DFT results

Q: What does LAK give for Pt$_{3}$Al [Pm$\bar{3}$m]?
A: The electronic DOS in a window of about ±0.2 eV centered on the Fermi energy is 0.681 states/eV per atom and the Fermi-surface average of v$_{F}$ is 3.884 10⁵ m/s.

Q: What does LAK give for Ti2NbN3 [P-3m1]?
A: The electronic DOS in a window of about ±0.2 eV centered on the Fermi energy is 0.440 states/eV per atom.